Simulation summary

Task: estimate the ωB97M-V/SMD//B3LYP-D4 result for the third intermediate in the aqueous cleavage of the Si-Si bond of SiH2(SiH3)-SiH3 (a cluster model of silicon) by water (helped by ethylenediamine) (3 further explicit waters, etchant at 1 mol/L, associative path; at this point: with the bond broken and a new group on the center).
Answer: charge of the central Si in Knizia's intrinsic atomic orbital scheme 0.87 e, IAO charge on the leaving Si -0.32 e and new-bond Si–O Wiberg index 0.88

Task: estimate the r2SCAN+rVV10 result for a free-standing (10-10) film of 6 cation layers cut from wurtzite (P63mc) ZnO (2×1 cell, with 5 H2O taken up on each face per 34 Å² cell) (remark: the same calculation in HSE06 missed its lab check; some molecules are loosely bound and turn easily; sensitive to the arrangement of H; the k-mesh can miss a band edge).
Answer: IP (bulk VBM, average of both sides) 6.33 eV

Q: What does transition-state theory on PBE0-D3(BJ) give for the gas-phase reaction TaF4(NEtMe) → TaF4(NHMe) + C2H4 (remark: not checked against measurements)?
A: The log10 of the high-pressure-limit rate constant in s⁻¹ at 200 °C is -18.5, the log10 of the high-pressure-limit rate constant in s⁻¹ at 300 °C is -12.8 and the log10 of the high-pressure-limit rate constant in s⁻¹ at 400 °C is -8.8.

Task: estimate the rev-vdW-DF2//r2SCAN+rVV10 result for the etch step *HfBr2 + HBr(g) → *HfBr2-Br + H (on 1 O) (HBr splitting its H-Br bond; once the site has reacted with 2 HBr) on clean amorphous HfO2 surface (1.19 nm² slab cell) (remark: not checked against measurements; a barrierless path may exist; a higher saddle may lie on the way; one patch of a glass that a learned potential made).
Answer: forward barrier measured from an intermediate 1.36 eV and relative energy of the transition state, with the separated reactants as zero -0.19 eV